compound  symmetry  method  atomic volume [Å3/atom]
BiNi<sub>2</sub>SnO<sub>6</sub>  #146  r²SCAN+U  11.7
Ba<sub>2</sub>CaSi<sub>2</sub>O<sub>6</sub>  #166  r2SCAN  16.5
Cu<sub>5</sub>In  #12  r2SCAN  13.1
NiSc<sub>6</sub>Se<sub>5</sub>  #12  r2SCAN  20.4